DFT results

## free-standing θ-Al2O3(001) slab (C2/m) with 6 cation layers, hkl for a 11.8 × 2.9 × 5.6 Å cell, 2×1 in-plane cell, +5 H2O per face per 34 Å²
LDA on r2SCAN+rVV10 geometries results
remark: not checked against measurements
energy relative to bulk corundum (α phase, R-3c) and isolated H2O at 0 K: -201.1 meV per cation
energy of the crystal that it was cut from relative to the bulk α (corundum, R-3c) phase: 127.8 meV per cation